| crystal | symmetry | system | method | remark | result |
|---|---|---|---|---|---|
| Ti10Hg2PbB16 | P3m1 | - | r²SCAN | - | shear modulus 136 GPa; Young's modulus 331 GPa |
| HfGe | Fm-3m | compare: mixture | LDA against the same mixture relaxed again | - | energy in LDA above the mixture of its competing phases 69 meV per atom |
| SrRh2O4 | Pnma | - | HSE | - | calculated least direct gap 2.48 eV |
| MgGa2SiP4 | I-4 | - | G0W0 with the Wannier-Mott model (from r2SCAN) | with the binding by the Wannier-Mott model | calculated optical gap by G0W0 and the Bethe-Salpeter equation 2.24 eV; energy of the lowest direct exciton by G0W0 and the Bethe-Salpeter equation 2.24 eV |
| Ba2Ac2FeCrTi2O12 | I-42d | - | r²SCAN | - | density 7.42 g/cm³; energy above competing phases 9 meV/atom; cohesive energy 6.33 eV/atom |
| PtTe4 | P2/m | - | r2SCAN+rVV10 | - | formation energy -0.16 eV/atom |
| Na3V5O14 | P1 | - | r²SCAN | - | volume 15.0 Å³/atom |
| La6N5F | P3112 | - | r²SCAN | - | net magnetic moment 0.00 μB/atom |
| V3Re4Al(102) | I4/mmm | - | r²SCAN | - | work function 4.36 eV |
| La3Ni2PtAl3 | P-62m | - | r²SCAN | - | volume 20.6 Å³/atom |
| NaMgPd3Pt3AlSi3 | Cm | interstitial He | r²SCAN | in a cell of 12 atoms | binding energy of one added He atom -0.67 eV; volume that one added He atom takes up 2.5 Å³ |
| zinc hydroxyfluoride | P212121 | - | HSE | - | calculated least direct gap 5.28 eV; density 4.62 g/cm³ |
| CsHf4O7N | C2/c | - | GGA-PBEsol | - | bulk modulus 53 GPa |
| Fe4Pd7Ga | Pmmm | - | r²SCAN | - | volume 14.1 Å³/atom |
| NaHf2N3 | P63/mmc | - | HSE | - | calculated band gap 2.94 eV |
| Na2Ba3Ca5B6N12 | P2/m | (100) surface | r²SCAN | may be polar | surface energy 1.14 J/m2 |